Simulation summary

- palmierite-type barium orthovanadate, biaxially strained by -1.5% in the (0001) plane, cell otherwise fixed: r²SCAN energy relative to the unstrained cell 3.885 meV/atom, mean in-plane stress, positive in tension -2.706 GPa
- rhombohedral SrAg4P2 [R-3m]: r²SCAN lowest optical phonon at the zone centre (negative if imaginary) 37.38 cm⁻¹
- tetragonal Ti4RuPd [P4/mmm], biaxial ε_∥ = -1%, (001) plane: MS-PBEl volume 15.5 Å³/atom
- orthorhombic Ti3Pb [Cmcm]: SevenNet-0 (machine-learned potential) (remark: doubtful) formation energy -0.12 eV/atom
- tetragonal Be2Hg2ZnS5 [I-4m2], -3.6% axial strain in the [110] direction: PET-MAD-S 1.6 (machine-learned potential) volume 19.4 Å³/atom
- tetragonal Sr2Cu2NiO2Se2 [I4/mmm]: GGA-PBEsol magnetic moment 0.02 μB/atom
- rhombohedral LiFeTi2O6 [R3]: vdW-DF-cx+U (remark: not the ground state) hole mass (harmonic mean over directions) 1.754 m_e, largest spin moment on one atom 4.278 μB
- MgCd3Zn2S6 [P3m1]: PET-MAD-S 1.6 (machine-learned potential) elastic constant C44 16.54 GPa, Poisson's ratio (Hill average) 0.359, longitudinal speed of sound in a polycrystal 4.647 km/s, transverse speed of sound in a polycrystal 2.180 km/s, elastic Debye temperature 257.1 K